Simulation summary

We ran DFT-LDA on Cd substituting for In (site 2 of 2) in KYIn2Cl6 in R3 (1 in 6) and found that its theoretical widest band gap in the vicinity of the Fermi level is 1.760 eV and its theoretical gap between the highest occupied and lowest unoccupied levels is 0.080 eV.

We ran PBE0 on Ga19Sn2P15Sb6 in Cm (middle pair) and found that its theoretical widest band gap in the vicinity of the Fermi level is 1.084 eV and its theoretical gap between the highest occupied and lowest unoccupied levels is 1.084 eV.

We ran HSE03 on a Ge atom occupying an As lattice site in tilasite (CaMgAsO4F) (1 in 4) and found that its theoretical widest band gap in the vicinity of the Fermi level is 3.817 eV, its theoretical gap between the highest occupied and lowest unoccupied levels is 2.112 eV, its total magnetic moment per cell is 1 μ_B and its maximum spin magnetic moment on a single atom is 0.450 μ_B.

When Cd3SeTe2 in P2 is calculated with r²SCAN-L, the theoretical widest band gap in the vicinity of the Fermi level is 0.872 eV and the theoretical gap between the highest occupied and lowest unoccupied levels is 0.872 eV.

When Mg24CSe23 in R3 is calculated with HSE06 hybrid DFT, the theoretical widest band gap in the vicinity of the Fermi level is 1.457 eV, the theoretical gap between the highest occupied and lowest unoccupied levels is 0.000 eV and the maximum spin magnetic moment on a single atom is 1.222 μ_B.

We ran HSE06 hybrid DFT on a Si atom occupying a Ga lattice site (next to 2 As and 2 P) in Ga3Al4PAs6 in Cm (1 in 6) and found that its theoretical widest band gap in the vicinity of the Fermi level is 1.472 eV and its theoretical gap between the highest occupied and lowest unoccupied levels is 0.000 eV.

When BaLu2O4 in Fd-3m is calculated with HSE06 hybrid DFT, the theoretical widest band gap in the vicinity of the Fermi level is 4.437 eV and the theoretical gap between the highest occupied and lowest unoccupied levels is 4.437 eV.

When Sc substituting for Ge in half-Heusler TiPtGe in F-43m (1 in 8) is calculated with B1WC, the theoretical widest band gap in the vicinity of the Fermi level is 0.750 eV, the theoretical gap between the highest occupied and lowest unoccupied levels is 0.000 eV, the total magnetic moment per cell is 1 μ_B and the maximum spin magnetic moment on a single atom is 0.379 μ_B.